bare Cu(100) slab, reaction HfCl4 → HfCl3* + Cl* at a full inhibitor layer of (dimethylamino)trimethylsilane (bound by SiMe3(NMe2) → SiC5H14N* + ½ H2; 2.0 per nm²), less one molecule per cell,, surface cell area 1.01 nm² by r²SCAN+rVV10 → Hf–Cl distance between the reacting atoms in the transition state 3.30 Å, Hf–Cu distance between the reacting atoms in the transition state 3.03 Å, Cl–Cu distance between the reacting atoms in the transition state 2.30 Å
bare Ru(0001) slab, reaction HfCl4 → HfCl3* + Cl* at a full inhibitor layer of trimethoxy(propyl)silane (bound by Si(nPr)(OMe)3 → SiC6H15O3* + ½ H2; 1.9 per nm²), less one molecule per cell,, surface cell area 1.57 nm² by r²SCAN+rVV10 → Hf–Cl distance between the reacting atoms in the transition state 3.15 Å, Hf–Ru distance between the reacting atoms in the transition state 2.49 Å, Cl–Ru distance between the reacting atoms in the transition state 2.54 Å
bare W(110) slab, reaction HfCl4 → HfCl3* + Cl* at a full inhibitor layer of 1,3-diisopropylimidazol-2-ylidene (bound by IiPr → C9H15N2* + ½ H2; 1.3 per nm²), surface cell area 1.48 nm² by r²SCAN+rVV10 → Hf–Cl distance between the reacting atoms in the transition state 2.76 Å, Cl–W distance between the reacting atoms in the transition state 3.29 Å
pristine TiN(100), reaction HfCl4 → HfCl3* + Cl* at a full inhibitor layer of pyridine (bound by pyridine → C5H4N* + ½ H2; 4.5 per nm²), less one molecule per cell,, surface cell area 1.78 nm² by r²SCAN+rVV10 (remark: an unconfirmed saddle; other bonds change too) → Hf–Cl distance between the reacting atoms in the transition state 3.52 Å, Hf–N distance between the reacting atoms in the transition state 3.19 Å, Cl–Ti distance between the reacting atoms in the transition state 2.38 Å